DFT results

## gas-phase dissociation VO(OMe)3⁺ → VO(OMe)2⁺ + OCH3
ωB97M-V//ωB97X-D3(BJ) results
remark: not checked against measurements
ΔE$_{diss}$(0 K): 2.17 eV

## indium gallium oxide (amorphous, 1 In per 1 Ga), O atom (bonded to 3 In and 1 Ga at 1.97 to 2.26 Å), quenched structure 4, no defects
r2SCAN with semicore states results
remark: such values missed their lab check; a learned potential made the glass
oxygen-17 quadrupolar coupling C_Q: 2.35 MHz

## CH$_{3}$CCHC(CH$_{2}$)O on Si-terminated NiSi$_{2}$(111)
rev-vdW-DF2 results
remark: this method missed its lab check
ΔE$_{form}$ with CH$_{4}$, H$_{2}$O and H$_{2}$ gases as the energy reference: 4.40 eV

## bare W(110), reaction BuCHCH2 → C6H11* + H* (by C-H scission; BuCHCH2 = 1-hexene), 1.13 nm² cell, gas at 10 Pa
transition-state theory on optB88-vdW//r2SCAN+rVV10 results
remark: r2SCAN+rVV10 missed its lab check on sticking probabilities
Arrhenius activation energy of the reaction from the adsorbed state at 250 °C: 0.25 eV
base-10 logarithm of the unimolecular rate constant from the adsorbed state in s⁻¹ at 250 °C: 10.7
log10 of the backward rate constant (s⁻¹) at 250 °C: 7.6
log10 of the fraction of impinging molecules that react at 250 °C: 0.0

## Ir(111), with a quarter layer of O in fcc hollows (2×2), etch step HF(g) → F (on 1 Ir) + H (on 1 O) (HF splitting its H-F bond, starting over Ir and O), 1.02 nm² surface cell
r2SCAN+rVV10 results
remark: not checked against measurements
E$_{ads}$ before reaction (negative = bound): -0.39 eV
E(product) − E(separated reactants): -0.51 eV

## m-Hf$_{0.5}$Zr$_{0.5}$O$_{2}$ (space group P21/c) with uncompensated oxygen vacancies at 1.56% of oxygen sites, on a (111) polar-phase template at +2% epitaxial strain, in its own energetically favored orientation, one Hf$_{16}$Zr$_{16}$O$_{63}$ quasirandom configuration
r2SCAN+rVV10 results
effective coordination number of hafnium: 6.7
average length of bonds to Hf: 2.127 Å
effective coordination number of zirconium: 6.5
average length of bonds to Zr: 2.136 Å
effective coordination number of oxygen: 3.4
average length of bonds to O: 2.128 Å

## Si in Fd$\bar{3}$m, ordered alloy with C substituting for 1 of 16 Si atoms, charge-neutral Si$_{15}$C cell with F$\bar{4}$3m symmetry, under [111] uniaxial tensile stress, remaining stresses zero
GGA-PBEsol results
remark: the structure may change to another form before the highest stress
σ$_{true}$ at 11.9% tensile strain: 14.9 GPa
σ$_{true}$ at 12.5% tensile strain: 14.7 GPa
σ$_{true}$ at 13.8% tensile strain: 15.2 GPa
σ$_{true}$ at 15% tensile strain: 15.8 GPa
σ$_{true}$ at 17.5% tensile strain: 16.6 GPa
σ$_{true}$ at 20% tensile strain: 16.5 GPa

## otherwise H-covered Si(110), reaction SiCl3* + H* → SiCl2* + HCl(g) (elimination from an adsorbed fragment; the group's Cl leaves with the other site's H, and its Si atom bonds to that site) at two bonded surface atoms (Ge-SiCl3 and Ge-H), 1.25 nm² cell
transition-state theory on RPBE//r2SCAN+rVV10 results
remark: not checked against measurements; the saddle may be that of another motion
log_10 of the elementary rate constant k in s⁻¹ for passage over the barrier at T = 400 °C: -2.1
log_10 of the elementary rate constant k in s⁻¹ for passage over the barrier at T = 600 °C: 1.7
log_10 of the elementary rate constant k in s⁻¹ for passage over the barrier at T = 800 °C: 4.1
log_10 of the elementary rate constant k in s⁻¹ for passage over the barrier at T = 1000 °C: 5.7

## isolated neutral Ti–Ge diatomic system, lowest state found, head-on (180° c.m. scattering), c.m. energies
scalar-relativistic LDA results
remark: not checked against measurements
classical turning point at 1 eV: 1.696 Å
classical turning point at 3 eV: 1.623 Å
classical turning point at 10 eV: 1.464 Å
classical turning point at 30 eV: 1.252 Å
classical turning point at 100 eV: 0.995 Å
classical turning point at 300 eV: 0.754 Å

## cleavage of the Al(AsH3)–Cl bond in gas-phase AlCl(AsH3)
ωB97M-V//ωB97X-D3(BJ) results
remark: not checked against measurements
bond dissociation energy at 0 K: 5.21 eV

## Mo$_{2}$N(001) slab (β phase, Mo/N termination) with Mo(OH)Cl adsorbed
rev-vdW-DF2 results
d$_{min}$(Mo_ads-Mo_surf): 2.29 Å
shortest Cl–Mo bond length between adsorbate and surface: 2.52 Å
shortest O–Mo bond length between adsorbate and surface: 2.15 Å
Mo–Cl bond distance in the adsorbate: 2.38 Å
Mo–O bond distance in the adsorbate: 2.04 Å
O–H bond distance in the adsorbate: 0.98 Å

## gas-phase silylation Ti(N(CH3)2)3Cp + SiH4 → Ti(N(CH3)2)2(SiH3)Cp + HN(CH3)2
ωB97M-V//ωB97X-D3(BJ) results
remark: not checked against measurements
ΔH‡(298 K) relative to separated reactants on the singlet surface: 123.1 kJ mol⁻¹

## low quartz (SiO$_{2}$), pair made of a F atom occupying an O lattice site and an Al atom occupying a Si lattice site, charge 0, atom: Al with 3 O at 1.68 to 1.70 Å and 1 F at 1.89 Å, part of the defect
HSE06 ΔSCF on r2SCAN geometries results
remark: such values missed their lab check, which had only other elements
ΔE$_{B}$(Al 2p) relative to Al_Si (q = -1): 2.19 eV

## a-InGaZnO$_{4}$ (low density, 5.53 g/cc), O atom (neighbours In at 2.03 Å (which has 5 O), In at 2.09 Å (6 O), In at 2.16 Å (4 O); 3.35 Å from the defect) at an O vacancy (charge 0; the missing O was bonded to 3 In and 1 Ga; nearest metals In at 1.7 Å, Ga at 1.8 Å, In at 2.4 Å, In at 2.6 Å and Zn at 3.3 Å), broadening = 1 eV, energy calibrated to expt. ZnO peak
LAK with a full core hole on r2SCAN geometries results
remark: such values missed their lab check; a learned potential made the glass
O K-edge absorption threshold (taken at a cross-section of 0.25 Mb): 531.22 eV
centroid energy of the O K-edge absorption spectrum between 528 and 548 eV: 538.36 eV
X-ray absorption peak energy E$_{p}$ (O K edge, 1st of 3 peaks): 532.9 eV
O K-edge NEXAFS peak energy (2nd peak out of 3): 540.3 eV
O K-edge XAS peak energy E$_{peak}$ (3rd of 3): 542.1 eV

## reactant complex of the gas-phase ligand exchange Cu(acac)2 + AlH3 → CuH(acac) + AlH2(acac), doublet; acac: acetylacetonate
ωB97M-V//ωB97X-D3(BJ) results
remark: not checked against measurements
298 K enthalpy referenced to the isolated reactants: -108.5 kJ mol⁻¹

## Al$_{3}$Sc in Pm$\bar{3}$m, Pd atom occupying an Al lattice site
r2SCAN + defect scattering theory results
remark: not checked against measurements
dρ_0/dc (c → 0): 11.6 μΩ cm per at.%